| compound | case | method | remark | initial-state O 1s binding-energy shift (relative to its element's mean in the defect-free film) [eV] | initial-state O 1s binding-energy shift (relative to the same atom without the defect) [eV] |
|---|---|---|---|---|---|
| low-density a-InGaZnO4 model with ρ = 4.75 g·cm⁻³ | O atom (bonded to 1 In, 1 Ga and 1 Zn; 3.50 Å from the defect) at an O vacancy (charge 0; the missing O was bonded to 2 In, 1 Ga and 1 Zn; nearest metals Zn at 1.8 Å, Ga at 1.9 Å, In at 2.6 Å, In at 2.6 Å and Ga at 3.3 Å) | r²SCAN | not checked against measurements; a learned potential made the glass; with the core hole its sign may differ | -0.31 | -0.16 |